Simulation summary

Rh(100) with one Rh atom 3.7 Å below the surface replaced by Ni
functional: rev-vdW-DF2
perpendicular height of nickel measured from the outermost atoms of the clean surface: -3.75 angstrom
off-centre displacement of the nickel atom: 0.01 angstrom
r(Ni–nearest Rh): 2.67 angstrom
net Bader charge of Ni: 0.17 e
maximum host-atom displacement: 0.04 angstrom

NbSi2(10-12) slab with one Ni atom substituted at the Nb site 3.3 Å below its Si-terminated surface
functional: rev-vdW-DF2
perpendicular height of nickel measured from the outermost atoms of the clean surface: -3.54 angstrom
off-centre displacement of the nickel atom: 0.30 angstrom
r(Ni–nearest Si): 2.42 angstrom
net Bader charge of Ni: -0.25 e
maximum host-atom displacement: 0.43 angstrom